a single C atom inserted into amorphous W64B20N16 (in one cell, at the highest saddle of the easiest endless path, with nearby atoms W 1.95, W 1.97, W 2.04, W 2.48 Å away, without zero-point energy) was studied in PBEsol on rescaled r²SCAN geometries (remark: not checked against measurements; a site's energy may be too low, if the glass itself settled; a most stable site has a host atom moved to another place, and a lower one may have been missed; for H in metallic glasses such barriers are mostly above the measured ones; a learned potential made the glass), where its activation energy of diffusion equals 3.10 eV.

Within LDA, Al,Ta co-doped antipolar orthorhombic Pbca Hf0.5Zr0.5O2 with 6.25% Al and 6.25% Ta on the cation sites (epitaxially strained to the (001) plane of the polar phase at 0% biaxial strain, in its own lowest-energy orientation, single Hf14Zr14Al2Ta2O64 SQS) (remark: not checked against measurements) is found to have an energy relative to the polar Pca21 film of 4.9 meV per formula unit.